Calculated properties

- interstitial H near the interface of orthorhombic Hf0.5Zr0.5O2(100) on amorphous SiO2, 2.7 Å into the amorphous SiO2 from interface 2, bonded to 1 O at charge +1, bonded to 1 Si + 1 Zr at charge -1: r2SCAN meta-GGA (remark: one site in one model; a metastable level in HSE06; its depth differs with its charge; the same calculation in HSE06 missed its lab check) ε(0/-1) above the valence band of orthorhombic-phase Hf₀.₅Zr₀.₅O₂ 1.55 eV